{"compound": "CrB-type NbB", "space_group": "Cmcm", "system": "(0 0 1) face, top layer NbB, then NbB", "method": "r2SCAN meta-GGA", "isotropic part of the surface stress tensor (positive for tension) [N/m]": 2.8}
{"compound": "pucherite (BiVO4)", "system": "antisite vanadium on the bismuth sublattice", "method": "HSE06 hybrid DFT", "(2+/+) thermodynamic transition level above the valence band edge [eV]": 1.08, "(2+/+) thermodynamic transition level below the conduction band edge [eV]": 2.65, "(+/0) thermodynamic transition level above the valence band edge [eV]": 2.06, "(+/0) thermodynamic transition level below the conduction band edge [eV]": 1.67, "(0/−) thermodynamic transition level above the valence band edge [eV]": 2.94, "(0/−) thermodynamic transition level below the conduction band edge [eV]": 0.79}
{"compound": "monoclinic LaCuTeS", "space_group": "P2_1/c", "system": "fluorine substituting for sulfur (F_S)", "method": "r2SCAN with HSE06 band edges", "(+/0) thermodynamic transition level above the valence band edge [eV]": 1.05, "(+/0) thermodynamic transition level below the conduction band edge [eV]": 0.01}
{"compound": "cubic Sr2CoTaO6 (strontium cobalt tantalum oxide)", "space_group": "Fm-3m", "system": "(1 0 0) face, top layer Sr2O2, then CoTaO4, from the bulk band edges", "method": "HSE06 hybrid DFT", "E_vac − E_VBM [eV]": 4.88}
{"compound": "MgGeF4", "space_group": "C2", "method": "r2SCAN+rVV10", "exfoliation energy (E_exf) [meV/Å^2]": 20.3, "exfoliation energy E_exf [meV atom⁻¹]": 44, "ionisation energy I of the free-standing layer [eV]": 7.35, "monolayer electron affinity [eV]": 1.42, "layer thickness z_max − z_min from atomic coordinates [angstrom]": 4.81}
{"compound": "monoclinic CrV2S4 (chromium vanadium sulfide)", "space_group": "C2/m", "system": "(1 1 0) face, top layer S, then V", "method": "r2SCAN meta-GGA", "on-site magnetic moment μ of the outermost V atoms [μB]": 0.75, "on-site magnetic moment μ of the outermost Cr atoms [μB]": 3.13}
{"compound": "monoclinic HgZn2Se3 (mercury zinc selenide)", "space_group": "Cc", "system": "(0 1 0) face, top layer HgZnSe, then Se", "method": "r2SCAN+rVV10", "surface energy [J/m^2]": 0.43}
{"compound": "rutile TiO2", "space_group": "P4_2/mnm", "system": "magnesium–magnesium defect pair (Mg_Ti–Mg_Ti)", "method": "HSE06 hybrid DFT", "remark": "sensitive to the host's soft mode", "metastable (−/2−) thermodynamic transition level above the valence band edge [eV]": 0.63, "metastable (−/2−) thermodynamic transition level below the conduction band edge [eV]": 2.75, "metastable (2−/3−) thermodynamic transition level above the valence band edge [eV]": 0.74, "metastable (2−/3−) thermodynamic transition level below the conduction band edge [eV]": 2.65}